an isolated pair of neutral Al and Ta atoms, lowest electronic state found, relative to the separate atoms / scalar-relativistic CCSD(T) (remark: not checked against measurements; lacks spin-orbit coupling, which matters here) / two-body interaction energy at 0.9 Å separation: 176.2 eV / two-body interaction energy at 1 Å separation: 115.0 eV / two-body interaction energy at 1.1 Å separation: 74.32 eV / two-body interaction energy at 1.2 Å separation: 48.33 eV / two-body interaction energy at 1.3 Å separation: 31.66 eV / two-body interaction energy at 1.4 Å separation: 20.88 eV